Calculated properties

Ni5Si2 in Cccm, No. 66; r²SCAN; meta-GGA (r2SCAN) adsorption energy for *H: -0.64 eV; meta-GGA (r2SCAN) adsorption energy for *O: -0.30 eV; difference in adsorption energies (H minus O) at the r²SCAN level: -0.34 eV
eta2-AlCu, (51-1) surface; r²SCAN; WF: 4.7 eV
InBi7Ge6O24 in R3, No. 146; r2SCANh; calculated min. direct gap: 4.28 eV; calculated E_g^SOC: 3.90 eV; density: 7.00 g/cm^3; ΔE vs. competing phases: 28 meV/atom
hexagonal diamond Si in P63/mmc, No. 194; HSE06; calculated min. direct gap: 1.70 eV [lab value: Si (Fd-3m): smallest direct gap = 3.37 eV (298 K)]
LaTl3O6 in Ia-3, No. 206; r²SCAN; magnetization M: 0.0 Bohr magnetons per atom
Zn2GeSiN4 in P21, No. 4; a fit to the RPA's screening (on r2SCAN's bands); inverse screening radius: 1.43 Å⁻¹
sulvanite NbCu3S4; r2SCAN+rVV10; density: 4.26 g/cm^3; ΔE vs. competing phases: -28 meV/atom; cohesive energy per atom: 4.61 eV atom⁻¹
Mo31SiS64 in P-6m2, No. 187; HSE06; calculated E_g^SOC: 0.42 eV